Calculated properties

| formula | theory | remark | Cahill-Watson-Pohl minimum thermal conductivity at room temperature [W m-1 K-1] | Cahill–Pohl κ<sub>min</sub>(T → ∞) [W m-1 K-1] | compressional wave velocity [km/s] | transverse sound velocity [km/s] |
|---|---|---|---|---|---|---|
| amorphous silicon magnesium oxide (Mg/(Si+Mg) = 0.14) | r2SCAN+rVV10 | a learned potential made the glass | 1.0 | 1.2 | 5.77 | 3.48 |